| Formula | Method | Remark | Result |
|---|---|---|---|
| film of Cr on BP(110) | r2SCAN with HSE06 band edges | this method failed a lab check: a barrier's change between two contacts on one III–V crystal; this method failed a lab check: a barrier's change between two nitrides or other such compounds on Si or Ge | electron barrier 0.98 eV; hole barrier 0.97 eV |
| PtO2 on SnSe2 | r2SCAN+rVV10 with HSE06 band edges | - | electron barrier from the lower sheet into the upper 0.404 eV |